formula & case & method & remark & ΔH(298 K) relative to separated reactants [kJ mol⁻¹] \\
\hline
reactant complex of the gas-phase reaction Mo(MeCp)(CO)2(NO) + C6H5OH → Mo(OC6H5)(CO)2(NO) + MeCpH & singlet; second reactant: a molecular model of a phenolic hydroxyl; surface modeled: an oxidised carbon mask, or a resist; MeCpH: 1-methylcyclopentadiene & r²SCAN-D4//ωB97X-D3(BJ) & not checked against measurements & -32.8 \\
the reactant complex of the gas-phase oxidative addition Ru(PhEt) + CH3CH2I → Ru(C2H5)(PhEt)I & triplet; PhEt: ethylbenzene & PBE0-D3(BJ)//ωB97X-D3(BJ) (ωB97X-V for some structures) & not checked against measurements & -98.1 \\